First-principles data

- gaseous GeH2(iPr), name: dihydrido(isopropyl)germanium: ωB97M-V//ωB97X-D3(BJ) Ge 4p character of the orbital vacated on vertical ionization 73 %, H 1s character of the orbital vacated on vertical ionization 9 %, Ge 4s character of the orbital vacated on vertical ionization 8 %, C 2p character of the orbital vacated on vertical ionization 6 %, √⟨r²⟩ of the orbital emptied upon vertical ionization 1.7 Å
- gaseous GeH(vinyl), name: hydrido(vinyl)germanium: ωB97M-V//ωB97X-D3(BJ) Ge 4p character of the orbital vacated on vertical ionization 52 %, Ge 4s character of the orbital vacated on vertical ionization 21 %, H 1s character of the orbital vacated on vertical ionization 13 %, C 2p character of the orbital vacated on vertical ionization 10 %, √⟨r²⟩ of the orbital emptied upon vertical ionization 1.7 Å
- gaseous GeMe2(SiH3), name: dimethyl(silyl)germanium: ωB97M-V//ωB97X-D3(BJ) Ge 4p character of the orbital vacated on vertical ionization 69 %, H 1s character of the orbital vacated on vertical ionization 11 %, Ge 4s character of the orbital vacated on vertical ionization 8 %, C 2p character of the orbital vacated on vertical ionization 4 %, √⟨r²⟩ of the orbital emptied upon vertical ionization 1.9 Å
- gaseous GeMe(vinyl), name: methyl(vinyl)germanium: ωB97M-V//ωB97X-D3(BJ) Ge 4p character of the orbital vacated on vertical ionization 47 %, Ge 4s character of the orbital vacated on vertical ionization 21 %, C 2p character of the orbital vacated on vertical ionization 20 %, H 1s character of the orbital vacated on vertical ionization 7 %, √⟨r²⟩ of the orbital emptied upon vertical ionization 1.8 Å
- gaseous Ge2H4, name: digermene: ωB97M-V//ωB97X-D3(BJ) Ge 4p character of the orbital vacated on vertical ionization 87 %, Ge 4s character of the orbital vacated on vertical ionization 6 %, proportion of the orbital vacated on vertical ionisation lying outside the occupied shells of the free atoms 4 %, √⟨r²⟩ of the orbital emptied upon vertical ionization 1.9 Å
- gaseous Ti(GeH3)Cl3, name: trichloro(germyl)titanium: ωB97M-V//ωB97X-D3(BJ) Ge 4p character of the orbital vacated on vertical ionization 41 %, Ti 3d character of the orbital vacated on vertical ionization 39 %, H 1s character of the orbital vacated on vertical ionization 9 %, Ti 4s character of the orbital vacated on vertical ionization 5 %, proportion of the orbital vacated on vertical ionisation lying outside the occupied shells of the free atoms 5 %, √⟨r²⟩ of the orbital emptied upon vertical ionization 1.7 Å
- gaseous GeMeBr, name: bromo(methyl)germanium: ωB97M-V//ωB97X-D3(BJ) Ge 4p character of the orbital vacated on vertical ionization 30 %, Br 4p character of the orbital vacated on vertical ionization 24 %, C 2p character of the orbital vacated on vertical ionization 19 %, Ge 4s character of the orbital vacated on vertical ionization 19 %, √⟨r²⟩ of the orbital emptied upon vertical ionization 2.0 Å
- gaseous GeH2Me, name: dihydrido(methyl)germanium: ωB97M-V//ωB97X-D3(BJ) Ge 4p character of the orbital vacated on vertical ionization 73 %, Ge 4s character of the orbital vacated on vertical ionization 10 %, H 1s character of the orbital vacated on vertical ionization 9 %, C 2p character of the orbital vacated on vertical ionization 4 %, √⟨r²⟩ of the orbital emptied upon vertical ionization 1.6 Å